Simulation summary

| compound | space group | theory | remark | result | measured |
|---|---|---|---|---|---|
| rhombohedral VNbC2 | R-3m, no. 166 | DFT (r2SCAN) | - | atomic volume 10 A^3/atom | - |
| orthorhombic Mo2SrO7 | Pccm, no. 49 | DFT (r2SCAN) | - | magnetic moment per atom 0.0 μB per atom | - |
| TiTaO4 | Cmmm | hybrid DFT (HSE06) | - | bandgap calculated with the HSE06 hybrid functional 0.00 eV | - |
| orthorhombic MnBrCl | Pmn21, no. 31 | r2SCAN+U+rVV10 | - | largest altermagnetic band splitting 0.27 eV; average altermagnetic spin splitting 0.062 eV; energy gain of the most stable altermagnetic configuration over the lowest non-altermagnetic one 12.3 meV per magnetic atom | - |
| cubic Rh7Mg4As6 | Im-3m, no. 229 | DFT-PBE | - | crystal density 7.78 g/cm3; formation energy with respect to competing phases -95 meV atom⁻¹; E_coh 4.39 eV atom⁻¹; D(EF) 0.37 per eV per atom | - |
| cubic calcium hexafluoroplumbate | Fm-3m, no. 225 | r2SCAN0 | - | calculated energy band gap 7.6 eV | - |
| rhombohedral AgYO2 | R-3m, no. 166 | r2SCANh | - | E_form -2.5 eV atom⁻¹ | - |
| In3GaBr4 | Pmm2 | hybrid DFT (HSE06) | - | calculated smallest direct gap 1.61 eV | - |
| hexagonal LiClO4·3H2O | P63mc, no. 186 | r2SCAN+rVV10 | - | E_form -0.9 eV atom⁻¹ | formation enthalpy = -1298 kJ/mol for LiClO4(H2O)3 (hexagonal) |
| MgNi3GeSe2 | R-3m | DFT (r2SCAN) | the magnetic order is undecided | largest local moment 0.21 μ_B; magnetization 0.06 T; absolute spin polarisation at the Fermi level 45 %; energy of the lowest non-ferromagnetic order relative to the ferromagnetic state 4 meV per magnetic atom | - |
| monoclinic NOBr3 | P21/m, no. 11 | r2SCAN+D4 | - | E_form 0.0 eV atom⁻¹ | - |
| rhombohedral AuKTe | R3m, no. 160 | DFT (r2SCAN) | - | crystal density 5.91 g/cm3; D(EF) 0.026 per eV per atom | - |
| K3(B12H12)I | R-3m | DFT (r2SCAN) | - | crystal density 1.91 g/cm3; formation energy with respect to competing phases 6 meV atom⁻¹; E_coh 4.29 eV atom⁻¹ | - |
| tetragonal Bi4RuI2 | I4/m, no. 87 | r2SCAN+rVV10 | - | inter-chain binding energy per unit length 352 meV/Å | - |
| pyrite-type MgTe2 | Pa-3 | HSEsol | - | magnetic moment per atom 0.0 μB per atom | - |
| KNa3WO5 | C2/m | r2SCAN+rVV10 | - | bulk modulus K 58 GPa | - |
| Ru3Sn2S2 | R-3m | DFT (r2SCAN) | the magnetic order is undecided | magnetic moment per atom 0.0 μB per atom | - |
| orthorhombic Sr2BaS4 | Immm, no. 71 | DFT (r2SCAN) | - | calculated energy band gap 2.3 eV | - |
| monoclinic Fe3O2F5 | C2, no. 5 | r2SCAN+U | - | magnetization 0.00 T; energy of the lowest non-ferromagnetic order relative to the ferromagnetic state -186 meV per magnetic atom | - |
| monoclinic MgGeO4H2 | Pm, no. 6 | DFT (r2SCAN) | - | magnetic moment per atom 0.0 μB per atom | - |
| CsTl4Cl5 | Cmcm | DFT-PBE | - | atomic volume 36 A^3/atom | - |
| VSbO4 | P-421m | DFT (r2SCAN) | - | atomic volume 11 A^3/atom | - |
| tetragonal Ge2SiO6 | I-42d, no. 122 | DFT-PBE | - | magnetic moment per atom 0.0 μB per atom | - |
| monoclinic FeNiY2O6 | P21/c, no. 14 | r2SCAN+U | the magnetic order is undecided | magnetic moment per atom 0.0 μB per atom | - |